Calculated properties

compound, case, functional, remark, ⁷¹Ga quadrupole coupling C_Q (eQV_zz/h) [MHz]
a-InGaZnO4 model prepared by cooling at 3 K/ps, "Ga atom (bonded to 4 O at 1.84 to 1.87 Å), non-defective cell, melt-quench realization 4", LAK on r²SCAN geometries, such values missed their lab check; a learned potential made the glass, 16.7